First-principles data

| formula | case | method | remark | thermochemical threshold Eth(0 K) [eV] |
|---|---|---|---|---|
| the gas-phase dissociative ionization e⁻ + Si(OEt)4 → Si(OEt)3⁺ + OEt + 2 e⁻ | - | PBE0-D3(BJ)//ωB97X-D3(BJ) | not checked against measurements; a structure keeps a stray imaginary mode | 10.89 |
| gas-phase reaction e + GeF2(OH) → GeF(OH) + F⁺ + 2e | - | r2SCAN-D4//ωB97X-D3(BJ) | not checked against measurements | 20.67 |
| dissociative electron attachment to gas-phase TiF4(AsH3) producing TiF4⁻ and AsH3 | - | ωB97M-V//ωB97X-D3(BJ) | not checked against measurements | -1.65 |
| the gas-phase dissociative electron attachment e⁻ + AlBr3 → AlBr2 + Br⁻ | - | r2SCAN-D4//ωB97X-D3(BJ) | not checked against measurements | 0.80 |
| gas-phase ion-pair formation e⁻ + GeMe(NH2)2 → Ge(NH2)2⁺ + CH3⁻ + e⁻ | - | CCSD(T)//ωB97X-D3(BJ) | not checked against measurements | 9.68 |
| the gas-phase dissociative electron attachment e⁻ + ZrCpCl3 → ZrCl3⁻ + Cp | - | r2SCAN-D4//ωB97X-D3(BJ) | not checked against measurements; a ground state's spin is unsure | 2.75 |
| gas-phase dissociative ionization e⁻ + n-C6H14 → nBu⁺ (rearranged) + C2H5 + 2 e⁻ | parent molecule: hexane | r2SCAN-D4//ωB97X-D3(BJ) | - | 10.41 |
| the gas-phase dissociative ionization e⁻ + Hf(CF3)(OMe)3 → Hf(CF3)(OMe)2⁺ (rearranged) + OCH3 + 2 e⁻ | - | PBE0-D3(BJ)//ωB97X-D3(BJ) | not checked against measurements | 10.18 |
| gas-phase dissociative ionization e⁻ + Zr(NH2)3(NMe2) → Zr(NH2)2(NMe2)⁺ + NH2 + 2 e⁻ | - | B2GP-PLYP-D3(BJ)//ωB97X-D3(BJ) | not checked against measurements | 9.72 |
| gas-phase dissociative ionization e⁻ + SnCl(OMe) → Sn(OMe) + Cl⁺ + 2 e⁻ | - | CCSD(T)//ωB97X-D3(BJ) | not checked against measurements | 17.06 |
| gas-phase reaction e + WF3Cl3 → WF3Cl2 + Cl⁺ + 2e | - | PBE0-D3(BJ)//ωB97X-D3(BJ) | not checked against measurements | 15.66 |
| gas-phase reaction e + PF4 → PF3 + F⁺ + 2e | - | r2SCAN-D4//ωB97X-D3(BJ) | not checked against measurements | 20.24 |